* ReW3 (Immm), uniaxial strain ∥ [010]: +1.6%: EAM (force field) total energy per atom referenced to zero strain 4.778 meV per atom, uniaxial stress (tension positive) 6.367 GPa
* HfAl2CaO6 (R32), under 7.5 GPa: r²SCAN calculated Eg (direct) 4.644 eV